formula  symmetry  case  functional  remark  result  expt.
Cu2In2SiS6  Cc, No. 9  neutral V_Si defect, supercell of 44 atoms  DFT-r2SCAN  -  mean outward displacement of first-shell atoms from the defect site -0.154 Å; maximum host-atom displacement Δr_max 1.501 Å  -
V  Pm-3n  (001) surface, 8.9 Å film  DFT-HSE06  doubtful: it includes the strain energy of another functional's geometry  specific surface energy 2.9 J/m^2  V (bcc, Im-3m): mean surface energy = 2.5 J/m²
cadmium dichloride  R-3m, No. 166  free-standing 2D crystal, 5-layer slab  rev-vdW-DF2  doubtful  hole effective mass mh* harmonically averaged over directions 4.685 m₀  -
V2Pt9Zn  P4/mmm, No. 123  neutral Vac_Pt defect (site 1 of 4), relative to the pure elements, supercell of 48 atoms  r2SCAN+D3(BJ)-ATM  doubtful: it includes the strain energy of another functional's geometry  ΔEf 1.6 eV  -
Mg2RuCoSb2  C2/c, No. 15  Al_Co defect, 1 of 4 replaced  DFT-PBEsol  -  substitution energy E_sub 0.4 eV  -
Sc4Ag2ZnGa  R-3m, No. 166  (11-20)-oriented surface, thickness t = 11.8 Å  DFT-PBEsol  -  DOS near EF (about ±0.2 eV) 0.990 states/eV per atom  -
zirconium trisulphide  P2_1/m, No. 11  Co_S defect (site 1 of 3), 1 of 24 replaced  PET-OMat-S (machine-learned potential)  doubtful: it includes the strain energy of another functional's geometry  substitution energy E_sub 1.2 eV  -
hexagonal diamond elemental silicon  P6_3/mmc, No. 194  Nb_Si defect, 1 of 36 replaced  DFT (LDA)  -  calculated HOMO-LUMO energy gap ΔEHL 0.000 eV  -
L12 NbRu3  -  As_Nb defect, 1 of 8 replaced  PET-OMat-S (machine-learned potential)  -  substitution energy E_sub 1.5 eV  -
CdSnO3  Pnma  (100) surface, 5.6 Å film  HSEsol  -  VBM depth below vacuum 7.0 eV  -
TlBr2I  C2/m, No. 12  Se_Br defect, 1 of 16 replaced  MGGAC  -  total magnetization of the cell 1.008 Bohr magnetons; largest atomic spin magnetic moment 0.405 Bohr magnetons  -
Sr3NiPtO6  R-3c, No. 167  -  r2SCAN+rVV10  -  calculated maximum bandgap in the neighbourhood of the Fermi energy 2.184 eV; calculated HOMO-LUMO energy gap ΔEHL 2.184 eV  -
PbSnSeTe  P2/m, No. 10  -  DFT-r2SCAN  -  lattice constant a 7.681 Å; unit cell dimension b 4.436 Å; c-axis length 7.695 Å  -
CoAg3Al3  R3m, No. 160  (11-20)-oriented surface, thickness t = 4.3 Å  DFT-r2SCAN  -  WF 4.4 eV  -
Pd2Au3In2  C2/m  -  DFT-PBEsol  -  calculated band-gap energy 0.0 eV  -
hexagonal close-packed elemental ruthenium  -  (10-11)-oriented surface, thickness t = 6.1 Å  DFT (LDA)  -  WF 5.3 eV  Ru (hcp, P63/mmc): work function = 4.71 eV (298 K)